With TASK on r²SCAN+rVV10 geometries, we obtain for γ-InSe (R3m) with N on 3.12% of the Se sites (5.3×10²⁰ cm⁻³) (bulk layered crystal, periodic array of neutral dopants, site beside 3 In (in its layer's upper half, along z), at the undoped r2SCAN+rVV10 lattice, site symmetry 3m, no spin-orbit coupling) (remark: not checked against measurements; another form is close in energy, and other methods may prefer it; its carriers are neither clearly free nor bound; the valence band edge is ill-defined) a calculated average energy of the spin-minority N p gap state, referenced to the valence-band maximum of 0.11 eV, a calculated bottom of the minority-spin nitrogen p level in the gap above the valence band edge of 0.01 eV, a calculated upper edge of the minority-spin N p in-gap level relative to the VBM of 0.24 eV, a minority-spin in-gap N p level occupation of 3.0 % and a N projection of the minority-spin N p-like in-gap band of 37 %.